Computed values

According to GGA-PBE, PdGe [P213] (remark: doubtful: the average over energy may be far from the value at the Fermi level itself, and can even change the other way) has an electronic density of states near the Fermi level (within about 0.4 eV) of 0.356 states/eV per atom.

According to r2SCAN meta-GGA, a neutral missing N atom (v(N)) in HfN [P63/mmc] (-3% biaxial strain in the (0001) plane, 36-atom supercell) has an electronic density of states near the Fermi level (within about 0.4 eV) of 0.289 states/eV per atom.

According to r2SCAN meta-GGA, Zr incorporated on the Pa sublattice (Zr(Pa)) in Pa3Sb4 [I-43d] (8.33% Zr substitution) has an electronic density of states near the Fermi level (within about 0.4 eV) of 2.094 states/eV per atom.

At the GGA-PBEsol level, a neutral C interstitial in ZrTiH4 [C2/m] (24-atom cell) shows an electronic density of states near the Fermi level (within about 0.4 eV) of 0.355 states/eV per atom.

At the PBE+D3(BJ) level, TaWS4 [P1] shows an electronic density of states near the Fermi level (within about 0.4 eV) of 0.398 states/eV per atom.

At the WC level, Zn substituting for In in Ti2InN [P63/mmc] (25% Zn) shows an electronic density of states near the Fermi level (within about 0.4 eV) of 0.491 states/eV per atom.

According to GGA-PBE, a neutral missing C atom (v(C)) in TaC [I4/mmm] (-1.6% biaxial strain in the (001) plane, 32-atom supercell) has an electronic density of states near the Fermi level (within about 0.4 eV) of 0.320 states/eV per atom.

According to GGA-PBE, a neutral missing Si atom (v(Si)) (next to 1 Mo, 1 Nb, 9 Si and 3 Ta) in TaNbMoSi6 [P2] (36-site supercell) has an electronic density of states near the Fermi level (within about 0.4 eV) of 0.345 states/eV per atom.

At the PBE+D3 level, Au2ZnSiO4 [P-3m1] (remark: doubtful) shows an electronic density of states near the Fermi level (within about 0.4 eV) of 0.551 states/eV per atom.

According to DFT-LDA, As incorporated on the Si sublattice (As(Si)) in Fe3Si [Fm-3m] (substitution level 1/8) has an electronic density of states near the Fermi level (within about 0.4 eV) of 0.968 states/eV per atom, a total spin moment per cell of 32.49 μ_B and a maximum local spin moment of 2.315 μ_B.

According to DFT-LDA, GdCo3B2 [P6/mmm] has an electronic density of states near the Fermi level (within about 0.4 eV) of 0.553 states/eV per atom, an electron spin polarization in an energy window around EF of 3.41 % and a maximum local spin moment of 6.884 μ_B.

According to GGA-PBE, ZrTaAlC [P-6m2] has an electronic density of states near the Fermi level (within about 0.4 eV) of 0.359 states/eV per atom.

At the rev-vdW-DF2 level, Ge substituting for Si (site 3 of 4) in LaPtInSi2 [Pmm2] (12.5% Ge) shows an electronic density of states near the Fermi level (within about 0.4 eV) of 0.337 states/eV per atom.

According to LDA (VWN), TaTi3Si4 [Pmmm] has an electronic density of states near the Fermi level (within about 0.4 eV) of 0.592 states/eV per atom.

At the r2SCAN+D3(BJ)-ATM level, a neutral missing Ta atom (v(Ta)) (site 1 of 2) in Ta2WMoP4 [Amm2] (24-site supercell) shows an electronic density of states near the Fermi level (within about 0.4 eV) of 0.347 states/eV per atom.

According to revPBE, D019 YAl3 [P63/mmc] has an electronic density of states near the Fermi level (within about 0.4 eV) of 0.331 states/eV per atom.